DFT results

formula & symmetry & functional & remark & shortest distance from W to its first shell of neighbours [Å] & longest distance from W to its first shell of neighbours [Å] \\
\hline
W₂MoCo₂Ni₇ intermetallic & C2/m & DFT (r2SCAN) & - & 2.457 & 2.659 \\
ScWMo₄ intermetallic & C2/m & DFT (r2SCAN) & - & 2.779 & 2.783 \\
NbW₂S₅Te & Cm & r2SCAN+D3(BJ) & - & 2.389 & 2.720 \\
strontium manganese tungsten oxide Sr₂MnWO₆ & P2₁/c & hybrid DFT (HSE06) & not the ground state & 1.914 & 1.917 \\
NbW4Mo2 & Cm & DFT (r2SCAN) & - & 2.712 & 3.237 \\